First-principles data

With r2SCAN+rVV10, we obtain for a slab model of the antipolar orthorhombic Pbca HfO2 (100) surface (free-standing, 6 cation layers) (ε∥ = -1.5% (biaxial), both faces clean, (hkl) in the 10.0 × 5.2 × 5.0 Å setting) (remark: not checked against measurements) a mean cation Bader charge in cation layer 1 (counted from the face with the higher vacuum level) of 2.59 e, a mean cation Bader charge in cation layer 2 (counted from the face with the higher vacuum level) of 2.64 e, a mean cation Bader charge in cation layer 3 (counted from the face with the higher vacuum level) of 2.66 e, a mean cation Bader charge in cation layer 4 (counted from the face with the higher vacuum level) of 2.66 e, a mean cation Bader charge in cation layer 5 (counted from the face with the higher vacuum level) of 2.65 e and a mean cation Bader charge in cation layer 6 (counted from the face with the higher vacuum level) of 2.57 e.

With r2SCAN ΔSCF on r2SCAN+rVV10 geometries, we obtain for a Ta atom (in Cl4Ta; bonded to 4 Cl, and to 3 Ir of the surface) of the adsorbed product of the step TaCl5 → TaCl4* + Cl* on uncovered (111) face of iridium (areal coverage of 0.98 per square nanometer) (remark: its lab check passed, but had no case like this; its calibration, in a metal, may not carry over; the product may have lower forms; less sure for a transition metal in a compound) a core-level Ta 4f7/2 binding energy (from the Fermi level, calibrated to one measured line) of 24.47 eV.

With a collision-limit estimate on ωB97M(2)//PBE0-D3(BJ), we obtain for the gas-phase reaction B(SiH3)3 → B(SiH3)2 + SiH3 (remark: not checked against measurements) a log10 of an upper bound on the high-pressure rate constant in s⁻¹ (200 °C) of -19.9, a log10 of an upper bound on the high-pressure rate constant in s⁻¹ (300 °C) of -13.3 and a log10 of an upper bound on the high-pressure rate constant in s⁻¹ (400 °C) of -8.7.

With B2GP-PLYP-D3(BJ)//ωB97X-D3(BJ), we obtain for the gas-phase dissociative electron attachment e⁻ + HCOOMe → OCH3 + HCO⁻ (parent molecule: methyl formate) (remark: not checked against measurements) a thermochemical threshold energy at 0 K of 3.98 eV.